Calculated properties

Calculations on I migration by the interstitial mechanism in TaC (Fm-3m) (at rest I takes a site of C and pushes that atom out, at the highest saddle for diffusion in three dimensions, I next to 4 C and 4 Ta) with DFT (r2SCAN) yield a closest I-C contact of 2.05 angstrom, a closest I-Ta contact of 2.43 angstrom, a shortest distance from I to any C site of the undistorted host lattice of 1.52 angstrom and a site-to-site distance d for the I jump of 2.70 angstrom.